First-principles data

1. K₃Tl₃MgBr₈ (space group R-3m): HSE theoretical direct band gap 4.30 eV, theoretical energy gap including spin-orbit interaction 4.04 eV, theoretical lowest direct bandgap including spin-orbit interaction 4.04 eV
2. HfAu5 (space group C2/m): r²SCAN average Bader charge of Hf 1.97 e, average Bader charge of Au -0.39 e
3. C₅H₆N₃Br (space group P-1): HSE theoretical direct band gap 3.80 eV, theoretical energy gap including spin-orbit interaction 3.75 eV
4. SrGeS₂ (space group Pmc2₁): r²SCAN E(VB) − E(VB−1) 0.01 eV
5. Mn₂PdZn₉ (space group C2/m): r²SCAN ω_p 4.56 eV, Fermi velocity v_F (rms) 5.55 ×10⁵ m/s, ρ_0λ product 14.1 ×10⁻¹⁶ Ω m², min. plasma freq. 3.46 eV, maximum plasma frequency 5.51 eV, ρλ product along the best axis 9.96 ×10⁻¹⁶ Ω m²
6. Y₃Mg₃PdAu₂ (space group P-62m): r²SCAN n(Y 4d) per atom summed over filled states 2.3, mean energy of the filled yttrium 4d states measured from the Fermi level -2.02 eV, n(Pd 4d) per atom summed over filled states 9.6, mean energy of the filled palladium 4d states measured from the Fermi level -3.34 eV, n(Au 5d) per atom summed over filled states 9.6, mean energy of the filled gold 5d states measured from the Fermi level -5.21 eV
7. ThAs₂ (thorium diarsenide) (space group P4/nmm): r²SCAN σ_abs/V for a small spherical nanoparticle in water at λ = 400–700 nm 14 μm²/μm³, σ_abs/V for a small spherical nanoparticle in water at λ = 700–1350 nm 7.8 μm²/μm³
8. ZnO (zinc monoxide) (space group P3m1): r²SCAN n(Zn 3d) per atom summed over filled states 9.9, occupied Zn 3d band centre relative to the VBM -4.64 eV, n(O 2p) per atom summed over filled states 5.4, occupied O 2p band centre relative to the VBM -3.14 eV
9. NbAl2 (space group Cmcm): r²SCAN imaginary dielectric function ε_2 (interband only) at 0.5 eV 36, imaginary dielectric function ε_2 (interband only) at 0.75 eV 33, imaginary dielectric function ε_2 (interband only) at 1 eV 24, imaginary dielectric function ε_2 (interband only) at 1.25 eV 19, imaginary dielectric function ε_2 (interband only) at 1.5 eV 19, imaginary dielectric function ε_2 (interband only) at 2 eV 18
10. C14H12O10Pb2S2 (space group P21/c): r2SCAN+rVV10 shifted to the HSE06 gap long-wavelength limit of the optical refractive index n_∞ 1.85, electronic dielectric constant 3.41, refractive index n (λ = 589 nm) 1.90, static electronic birefringence 0.014, Δn(589 nm) 0.029, Abbe coefficient 20
11. C₂₈H₂₂CuN₈O₆ (space group P-1): r2SCAN+rVV10 net magnetization 0.019 T
12. NaAlOSe (space group Pmc2₁): HSE theoretical direct band gap 4.29 eV, theoretical energy gap including spin-orbit interaction 4.00 eV
13. BaPa₂N₄ (space group Fd-3m): r2SCAN shifted to the HSE06 gap long-wavelength limit of the optical refractive index n_∞ 2.53, electronic dielectric constant 6.42, refractive index n (λ = 589 nm) 2.68, Abbe coefficient 13, energy at which direct absorption first reaches 1 per micrometre 3.65 eV, theoretical absorption onset relative to the band gap 0.22 eV
14. Mn₂VO₄ (space group Cm): r2SCAN+U valence-band effective DOS at 300 K 1.3e+20 cm⁻³, valence-band separation E_v1 − E_v2 within the VBM spin channel 0.04 eV, energy separation between the spin-up and spin-down valence-band maxima 0.36 eV
15. EuCo₂(AsO₄)₂ (space group R-3): r2SCAN+U bulk resistivity times mean free path along the axis where the product is largest 963 ×10⁻¹⁶ Ω m², transport spin polarization -60 %
16. Ba₁₆Pt₃Au₅ (space group Cm): r²SCAN theoretical energy gap including spin-orbit interaction 0.00 eV
17. Zr8C4ON3 (space group R-3m): r²SCAN theoretical band-gap energy 0.00 eV
18. CsHg₂PuCl₈ (space group P-1): r2SCAN+rVV10 abs(m_spin) on Pu (SOC) 4.49 Bohr magnetons, total spin magnetization with SOC 4.85 μB per formula unit
19. Sr₃ZnO (space group Pm-3m): r2SCAN+rVV10 E_form -1.22 eV per atom
20. Ca₂Cu₃As₄ (space group Ibam): r²SCAN density of states at the Fermi energy 0.21 per eV per atom
21. Ag2TiF7 (space group C2/c): r²SCAN largest spin magnetic moment in an atom-centered sphere 0.31 Bohr magnetons, energy difference E_non-AM − E_AM between the most stable non-altermagnetic and altermagnetic orders -79 meV per magnetic atom
22. Ta₂IrPd (space group P4/mmm): r²SCAN σ_abs/V for a small spherical nanoparticle in water at λ = 400–700 nm 13 μm²/μm³, σ_abs/V for a small spherical nanoparticle in water at λ = 700–1350 nm 4.5 μm²/μm³
23. FrLiHgPo₂ (space group Cmme): r2SCAN+rVV10 average Bader charge of Fr 0.76 e, average Bader charge of Li 0.88 e, average Bader charge of Hg 0.01 e, average Bader charge of Po -0.82 e
24. PdRuO₄ (space group Cmmm): r²SCAN n(Pd 4d) per atom summed over filled states 7.9, mean energy of the filled palladium 4d states measured from the Fermi level -4.44 eV, n(Ru 4d) per atom summed over filled states 5.8, mean energy of the filled ruthenium 4d states measured from the Fermi level -3.65 eV, n(O 2p) per atom summed over filled states 4.8, mean energy of the filled oxygen 2p states measured from the Fermi level -4.43 eV
25. Ba₂ZnSbSe₅ (space group Cmc2₁): r2SCAN+rVV10 bulk resistivity times mean free path along the axis where the product is largest 90.2 ×10⁻¹⁶ Ω m²
26. VFe₅Rh₆ (space group P2/m): r²SCAN average Bader charge of V 1.19 e, average Bader charge of Fe 0.64 e, average Bader charge of Rh -0.73 e
27. Na₂YbNb₂O₇ (space group Imm2): r²SCAN ω_p 1.48 eV, Fermi velocity v_F (rms) 1.31 ×10⁵ m/s, ρ_0λ product 69.9 ×10⁻¹⁶ Ω m², min. plasma freq. 0.02 eV, maximum plasma frequency 1.87 eV, ρλ product along the best axis 44.2 ×10⁻¹⁶ Ω m²
28. Sr₂Au₂In (space group C2/c): r²SCAN DOS at the Fermi level (SOC included) 0.60 per eV per atom
29. La₂ZnGa (space group Fm-3m): r²SCAN average volume of lanthanum atoms by Bader partitioning 25.3 Å³, average volume of zinc atoms by Bader partitioning 25.9 Å³, average volume of gallium atoms by Bader partitioning 30.4 Å³
30. Cs₃IrF₆ (space group C2/m): r²SCAN m*_DOS (electrons) 7.7 m0, N_c at 300 K 5.4e+20 cm⁻³, energy separation between the two lowest conduction bands 0.00 eV, m_h* (DOS) 33 m0, valence-band effective DOS at 300 K 4.7e+21 cm⁻³, E(VB) − E(VB−1) 0.00 eV
31. BaCaLa2In4 (space group R-3m): r²SCAN ω_p 3.33 eV, Fermi velocity v_F (rms) 4.72 ×10⁵ m/s, ρ_0λ product 22.9 ×10⁻¹⁶ Ω m², min. plasma freq. 3.17 eV, maximum plasma frequency 3.41 eV, ρλ product along the best axis 22.3 ×10⁻¹⁶ Ω m²
32. KNa₂PSe₄ (space group P-42₁c): HSE theoretical direct band gap 2.29 eV, theoretical energy gap including spin-orbit interaction 2.26 eV